Calculated properties

We ran HSE06-D3(BJ)//r2SCAN+rVV10 on the etch step (*O)SiF3 + CF3(g) → *O• + SiF3(CF3)(g) (CF3• breaking the last Si-O back bond, from the Si side; once the site has reacted with 2 HF) on amorphous SiO2 with 4.1 F per nm² (at a site where one Si atom starts bonded to F at 1.56, F at 1.57, F at 1.57, O at 1.60 Å, 1.45 nm² cell) (remark: not checked against measurements; one patch of a glass that a learned potential made; one site of one small amorphous model; other bonds change too; the surface is metastable, as it has a lower form) and found that its ΔE_rxn (separated reactants → separated products) is 3.01 eV, its energy of reaction from the isolated reactants to the adsorbed products, without desorption is 2.53 eV and its desorption energy of the product molecule is 0.49 eV. When the reaction O-TaCl4* + H2O → O-TaCl3(OH)* + HCl (co-reactant's ligand exchange; following O-H* + TaCl5 → O-TaCl4* + HCl; the grafted Ta is bonded to two O of the surface) on hydroxylated monoclinic HfO2 (001) with a bridging OH density of 7.6 nm⁻² (1.06 nm² surface cell) is calculated with HSE06-D3(BJ)//r2SCAN+rVV10 (remark: not checked against measurements), the E_ads before reaction (negative = bound) is -1.14 eV and the reaction energy ΔE at the best site sampled, with reactants and products at infinite separation is -0.16 eV.